Calculated properties

Crystal	Symmetry	Theory	avg. Bader vol. (Ga) [Å^3]	avg. Bader vol. (Al) [Å^3]	avg. Bader vol. (Sn) [Å^3]
tetragonal Ga6AlSn intermetallic	P4/mmm, tetragonal	DFT-r2SCAN	19.0	14.3	23.6